Calculated properties

Within DFT-r2SCAN, an N vacancy with added Cl near the interface of Si3N4 on the polar faces of Al0.25Ga0.75N (1.2 Å into the amorphous Si3N4 from interface 1, the metal face, (0001), of Al0.25Ga0.75N against Si3N4) (remark: one site in one model; shallow levels aren't counted; includes a wider rearrangement of the stack) is found to have an energetically favoured charge state with EF at the top of the Al0.25Ga0.75N valence band of 2 e and a q(EF = E_CBM), Al0.25Ga0.75N of 0.00 e.